DFT results

crystal	space group	case	measured	method	remark	calculated band gap [eV]
hexagonal BaFe4O7	#176	-	-	PBEsol+DMFT	not the ground state	3.92
rhombohedral Zr2Mo2CrC5	#160	uniaxial ε_[0001] = +2%, ε⊥ = 0	-	HSE06	-	0.00
tetragonal LaCo2Ga2	#129	-	-	MS-B86bl	-	0.00
trigonal Sn2WSe4Te2	#156	-	-	HSE06	-	0.00
monoclinic ordered GeTe0.5S1.5	#5	uniaxial strain ε = +1% along [010]	-	WC	-	1.63
monoclinic Ca2MnSbO6	#12	-	-	r2SCANh	not the ground state	2.03
cubic In3AlO	#221	in the Sc3AlO lattice	-	HSE06	-	0.00
monoclinic AgNCO	#11	1.5 GPa	-	GW (G0W0 from PBE)	-	4.86
hexagonal ZrO	-	ε_biax = +0.5% in the (0001) plane	-	HSE06	-	0.00
orthorhombic C3S2	#64	+4.5% shear deformation between [100] and [010]	-	HSE06+D3	-	2.86
tetragonal MnNiAl2	#123	-	-	SCAN	-	0.00
tetragonal Co4PdAl5	#123	-	-	MVS	-	0.00
orthorhombic ZnMnO2F2	#65	-	-	HSE06	-	0.00
hexagonal UCuSb	#194	-	-	HSE06	-	0.00
tetragonal YGa2	#141	-	YGa2 (C32, P6/mmm): band gap 0 eV (a metal, no gap)	r2SCAN	-	0.00
tetragonal RuCu8	#139	-	-	PBEsol+DMFT	-	0.00